Simulation summary

According to HSE06, a pair made of F in an interstitial position and Y on the Hf site in monoclinic HfO$_2$ (P2$_1$/c, #14) (remark: Y_Hf–F_i(0) can rearrange into a lower defect; the host may rearrange around Y_Hf–F_i(0); Y_Hf–F_i can rearrange into a lower defect; F_i(+1) can rearrange into a lower defect; F_i can rearrange into a lower defect) has a pairing energy for $\mathrm{Y_{Hf}}$[1-] + $\mathrm{F_{i}}$[1+] -> ($\mathrm{Y_{Hf}}$-$\mathrm{F_{i}}$)[0] (positive = bound) of 0.84 eV.